First-principles data

Crystal; System; Theory; Remark; Result
B3 AlAs; interstitial K (K_{i}), atoms exchanged with reservoirs of the pure elements; hybrid DFT (HSE06); "a lower state may be missing; not checked against measurements"; "formation energy with Fermi level in mid gap 2.82 eV; most stable charge with Fermi level in mid gap 1 e; formation energy with Fermi level at valence band top (charge +1) 1.78 eV"
amorphous In-Ga-Zn oxide (In:Ga:Zn = 4:1:1); "O atom (neighbours In at 2.09 Å (which has 5 O), In at 2.18 Å (5 O), In at 2.27 Å (5 O), In at 2.41 Å (5 O); 2.61 Å from the defect) at an O vacancy (charge 0; the missing O was bonded to 2 In and 1 Ga; nearest metals In at 1.6 Å, In at 1.8 Å, Ga at 2.8 Å, In at 3.2 Å and In at 3.9 Å), 1 eV broadening, energy scale calibrated to ZnO's measured peak"; LAK with a full core hole on r2SCAN geometries; "such values missed their lab check; a learned potential made the glass; includes a lasting rearrangement of the glass"; "onset of the O K-edge absorption (where the cross-section reaches 0.25 Mb) 531.35 eV; centroid of the O K-edge absorption (over 528 to 548 eV) 538.11 eV; peak energy of the O K-edge absorption (1st of 4 peaks) 533.4 eV; peak energy of the O K-edge absorption (2nd of 4 peaks) 535.1 eV; peak energy of the O K-edge absorption (3rd of 4 peaks) 541.1 eV; peak energy of the O K-edge absorption (4th of 4 peaks) 545.3 eV"